Calculated properties

[N12] ZnHgMg2Te4 (Pmm2): vt (polycrystal) = 1.694 km s⁻¹, Debye temperature ΘD from the average sound velocity = 177.4 K
[PET-OMat-S (machine-learned potential)] Ni8PtPdCo2 (C2/m): vt (polycrystal) = 2.931 km s⁻¹, Debye temperature ΘD from the average sound velocity = 429.5 K
[r²SCAN] In2Sc2YN5 (C2/m): vt (polycrystal) = 4.239 km s⁻¹, Debye temperature ΘD from the average sound velocity = 602.0 K
[PET-OMat-S (machine-learned potential)] In3ScLa2Te6 (Cm): vt (polycrystal) = 1.528 km s⁻¹, Debye temperature ΘD from the average sound velocity = 153.5 K
[GGA-PBEsol] PdRh2Ti3 (P4/mmm): vt (polycrystal) = 2.382 km s⁻¹, Debye temperature ΘD from the average sound velocity = 327.1 K
[EAM (force field)] Zr3TiFe2Al6 (R3m) (remark: doubtful: it relaxed to a cell whose proportions differ from the given one's by over 8%): vt (polycrystal) = 2.951 km s⁻¹, Debye temperature ΘD from the average sound velocity = 385.4 K
[GGA-PBEsol] AlRbBr3Cl3 (P1): vt (polycrystal) = 0.954 km s⁻¹, Debye temperature ΘD from the average sound velocity = 96.49 K
[PET-OMAD-S (machine-learned potential)] Mg2Y2AgAu3 (I4mm): vt (polycrystal) = 1.756 km s⁻¹, Debye temperature ΘD from the average sound velocity = 215.9 K
[SevenNet-0 (machine-learned potential)] Sn8RhRu3 (P422): vt (polycrystal) = 1.593 km s⁻¹, Debye temperature ΘD from the average sound velocity = 196.9 K
[HISS] AlGaTaTi (Pmmm): vt (polycrystal) = 3.271 km s⁻¹, Debye temperature ΘD from the average sound velocity = 430.5 K
[GGA-PBEsol] Ag4NiCo (P4/mmm): vt (polycrystal) = 2.119 km s⁻¹, Debye temperature ΘD from the average sound velocity = 290.4 K
[r²SCAN] Ru3FeSi4 (Im-3m): vt (polycrystal) = 3.756 km s⁻¹, Debye temperature ΘD from the average sound velocity = 547.4 K
[GGA-PBEsol] CdHgZn2Te3Se (Cm): vt (polycrystal) = 1.678 km s⁻¹, Debye temperature ΘD from the average sound velocity = 181.2 K
[MACE-MPA-0 (machine-learned potential)] Ru2CaS2O4 (C2) (remark: doubtful: it relaxed to a cell whose proportions differ from the given one's by over 8%): vt (polycrystal) = 2.574 km s⁻¹, Debye temperature ΘD from the average sound velocity = 346.2 K
[MACE-MPA-0 (machine-learned potential)] NiCuPt2Zr8 (I4/mmm): vt (polycrystal) = 2.545 km s⁻¹, Debye temperature ΘD from the average sound velocity = 315.0 K
[PET-OMAD-S (machine-learned potential)] BeMg3P2N6 (P1): vt (polycrystal) = 5.485 km s⁻¹, Debye temperature ΘD from the average sound velocity = 840.9 K
[HSE] gallium vanadate (GaVO4) (Cmcm): vt (polycrystal) = 3.785 km s⁻¹, Debye temperature ΘD from the average sound velocity = 554.7 K
[HISS] Ni2RuW (P4/mmm): vt (polycrystal) = 3.216 km s⁻¹, Debye temperature ΘD from the average sound velocity = 464.9 K
[LDA] InGaSe2 (Pmn21): vt (polycrystal) = 2.015 km s⁻¹, Debye temperature ΘD from the average sound velocity = 235.1 K
[MACE-MPA-0 (machine-learned potential)] Pt3PdNi2Sb6 (R-3): vt (polycrystal) = 1.891 km s⁻¹, Debye temperature ΘD from the average sound velocity = 232.6 K
[GGA-PBEsol] CaMgRa2Se4 (P2/m): vt (polycrystal) = 1.972 km s⁻¹, Debye temperature ΘD from the average sound velocity = 210.8 K
[PET-OMat-S (machine-learned potential)] Mg6Te5S (P31m): vt (polycrystal) = 1.926 km s⁻¹, Debye temperature ΘD from the average sound velocity = 202.2 K
[PET-OMat-S (machine-learned potential)] CdBe2Mg3Te6 (Cm): vt (polycrystal) = 1.931 km s⁻¹, Debye temperature ΘD from the average sound velocity = 205.9 K
[GGA-PBEsol] Zr2Hg3Cs2S8 (P-1): vt (polycrystal) = 1.203 km s⁻¹, Debye temperature ΘD from the average sound velocity = 131.0 K